monoclinic ZnCdSe₄ [#14] (sheared by +4.5% between the [001] and [010] axes) was studied in r2SCAN (remark: doubtful), where its conduction-band effective mass equals 0.36 m₀. rhombohedral SnCd₄S₃Se₂ [#160] was studied in optB88-vdW, where its conduction-band effective mass equals 0.18 m₀.